First-principles data

formula	case	functional	remark	result
an O vacancy near the interface of amorphous Al2O3 on amorphous InGa3Zn2O8	2.6 Å into the amorphous InGa3Zn2O8 from interface 1	r2SCAN	one site in one model; one charge is only metastable; the glass itself may hold the carrier; includes a wider rearrangement of the stack; a lower structure may be missing; the same calculation in HSE06 missed its lab check	thermodynamic charge-state transition energy (+2/+1) measured from the valence band top of amorphous InGa3Zn2O8 2.27 eV; thermodynamic charge-state transition energy (+2/0) measured from the valence band top of amorphous InGa3Zn2O8 1.74 eV
oxygen vacancy near the a-HfO2/a-InGa3Zn2O8 interface	mixed Ga/In/Zn coordination (2/1/1), 1.7 Å inside a-InGa3Zn2O8 from interface 2	r2SCAN	one site in one model; one charge is only metastable; the glass itself may hold the carrier; a nearby site is lower; a lower state of another sort isn't counted; includes a wider rearrangement of the stack; not converged with the cell's size; a lower structure may be missing; the same calculation in HSE06 missed its lab check	thermodynamic charge-state transition energy (+2/0) measured from the valence band top of amorphous InGa3Zn2O8 1.94 eV